Computed values

Compound	Symmetry	Functional	Result
rubidium molybdenum sulfide (RbMoS2)	P2_1/m, #11	r²SCAN	volume 22 Å³ per atom
La5YSc4Al5SiO23N	C2	HSE	energy of formation -3.4 eV per atom
Hf2BiH	P4/nmm	r2SCAN+rVV10	volume 20 Å³ per atom
sodium triborate	Pna2_1, #33	r2SCAN+rVV10	shear modulus 37 GPa; Young's modulus 96 GPa